First-principles data

transition-state theory on r2SCAN+rVV10 predicts that the reaction Si-CH3 + NH3 → Si-NH2 + CH4 of one molecule with one Si-CH3 bond in organosilicate glass (SiCOH) with two methyl groups to three Si (modelled as Si27C18O45H54) (at one 1.84 Å bond picked as typical, with the attacked Si bonded to 3 O and 1 C, and the leaving C to 3 H and 1 Si at angles of 109°, 110° and 113° to the bond) (remark: not checked against measurements; the glass is a bond-switching model; no tunnelling or back reaction) has a log10 of the pre-exponential factor in s⁻¹ at 25 °C, including the zero-point contribution of 13.3, a decadic logarithm of the rate coefficient in s⁻¹ for a molecule in the site neighbouring the bond at 400 °C of -6.8, a log10 per-bond rate (s⁻¹, equilibrated with 1 bar of gas, 400 °C) of -11.5, a log10 of the pre-exponential factor in s⁻¹ at 400 °C, including the zero-point contribution of 12.2, a decadic logarithm of the rate coefficient in s⁻¹ for a molecule in the site neighbouring the bond at 900 °C of 1.0 and a log10 per-bond rate (s⁻¹, equilibrated with 1 bar of gas, 900 °C) of -4.2.